First-principles data

Compound  Symmetry  Theory  Result
La$_4$CuSi$_3$  Pmm2  DFT-r2SCAN  magnetisation 0.001 T; spin polarisation at Fermi level 33 %
Cu$_3$NiCr$_8$Se$_{16}$  R3m  DFT-r2SCAN  magnetisation 0.42 T; spin polarisation at Fermi level 49 %
dicobalt germanide  Pnma  DFT-r2SCAN  magnetisation 0.58 T; spin polarisation at Fermi level -45 %
Ti5VMn4  P4/mmm  DFT-r2SCAN  magnetisation 0.17 T; spin polarisation at Fermi level -42 %
Sr8Y  I4/mmm  DFT-r2SCAN  magnetisation 0.014 T; spin polarisation at Fermi level 17 %
Eu$_4$Sb$_2$O  I4/mmm  r2SCAN+rVV10  magnetisation 1.67 T; spin polarisation at Fermi level 99 %
HfCo$_2$Ga$_5$  I4/mmm  DFT-r2SCAN  magnetisation 0.072 T; spin polarisation at Fermi level 8 %
MnTi$_4$Te$_8$  C2/m  r2SCAN+rVV10  magnetisation 0.097 T; spin polarisation at Fermi level -60 %
MgRuPtSn  Pmmm  DFT-r2SCAN  magnetisation 0.018 T; spin polarisation at Fermi level 10 %
La$_2$Rh$_4$GaSb$_3$  P-4m2  DFT-r2SCAN  magnetisation 0.039 T; spin polarisation at Fermi level 21 %
Co$_4$Ni$_2$Ir$_3$  C2/m  DFT-r2SCAN  magnetisation 1.12 T; spin polarisation at Fermi level -41 %
Sr$_3$LaIr$_8$  R3m  DFT-r2SCAN  magnetisation 0.082 T; spin polarisation at Fermi level -25 %
Fr$_8$I$_3$Br$_4$  C2/m  r2SCAN+rVV10  magnetisation 0.013 T
AgInAlSe$_4$  I-4  r2SCAN+rVV10  magnetisation 0.034 T; spin polarisation at Fermi level -22 %
TaVI$_6$  P-31m  r2SCAN+U+rVV10  magnetisation 0.081 T
Tl$_2$Ni(SeO$_4$)$_2$·6H$_2$O  P2$_1$/c  r2SCAN+U  magnetisation 0.066 T
NiPt$_2$Cu$_2$  C2/m  DFT-r2SCAN  magnetisation 0.21 T; spin polarisation at Fermi level -39 %
Ag$_2$PuF$_6$  Immm  r2SCAN+U  magnetisation 0.34 T
VMnCoAl  P4mm  DFT-r2SCAN  magnetisation 0.047 T; spin polarisation at Fermi level 71 %
Zr$_{15}$VO$_{32}$  P1  r2SCAN+U  magnetisation 0.021 T
Ni$_7$Pd$_5$  C2/m  DFT-r2SCAN  magnetisation 0.57 T; spin polarisation at Fermi level -72 %
La$_6$NiTe$_2$  P-62m  r2SCAN+rVV10  magnetisation 0.029 T; spin polarisation at Fermi level -3 %
Na$_2$Cu$_2$NpS$_4$  C2/m  DFT-r2SCAN  magnetisation 0.19 T
Ni$_4$As$_3$Se$_5$  R3  DFT-r2SCAN  magnetisation 0.041 T; spin polarisation at Fermi level -7 %